DFT results

With HSE06 hybrid DFT, we obtain for orthorhombic YMg3Te4 (No. 65) an enthalpy of formation of -1.07 eV per atom. With r2SCAN meta-GGA, we obtain for rhombohedral SbAl2B2As5 (No. 160) a calculated density of 4.615 g cm⁻³, a mean NN distance of 2.274 Å, a cell parameter a of 3.721 Å, a unit-cell edge length c of 51.49 Å and a Sb-site bond length averaged over the 4 nearest neighbours of 2.809 Å. With HSE06 hybrid DFT, we obtain for orthorhombic AuUCsTe3 (No. 63) (ε_biax = +1.2% in the (010) plane) (remark: doubtful) a calculated Eg of 1.14 eV. With DFT (PBEsol), we obtain for MnFe2Co3 (C2/m) a spin polarization near the Fermi level of -16.90 % and a maximum local spin moment of 2.471 μ_B. With N12, we obtain for SrOs2O6 (P63/mcm) a volume per atom of 13.9 Å3/atom. With PET-OMat-S (machine-learned potential), we obtain for TaP (P-6m2) a θD from elastic constants of 444.1 K. With DFT (PBEsol), we obtain for monoclinic Bi4La2O9 (No. 5) an enthalpy of formation of -2.04 eV per atom. Calculations on tetragonal Sn6CoLa (No. 123) with DFT (PBEsol) (remark: without LO-TO splitting) yield a highest optical phonon frequency at Γ of 169 cm-1.